Calculated properties

[DFT-r2SCAN] 2H-CuGaO2 [P63/mmc]: mean Bader charge on copper atoms = 0.58 e, mean Bader charge on gallium atoms = 1.99 e, mean Bader charge on oxygen atoms = -1.29 e
[DFT-r2SCAN] tetragonal ScCu6Si2 (scandium copper silicide) [P4/mmm]: mean Bader charge on scandium atoms = 1.61 e, mean Bader charge on copper atoms = -0.14 e, mean Bader charge on silicon atoms = -0.38 e
[DFT-r2SCAN] tetragonal YRh4Ge6 (yttrium rhodium germanide) [I-42m]: mean Bader charge on yttrium atoms = 1.82 e, mean Bader charge on rhodium atoms = -0.72 e, mean Bader charge on germanium atoms = 0.18 e
[DFT-r2SCAN] CoSbS2 [R-3m]: mean Bader charge on cobalt atoms = 0.80 e, mean Bader charge on antimony atoms = 0.43 e, mean Bader charge on sulfur atoms = -0.62 e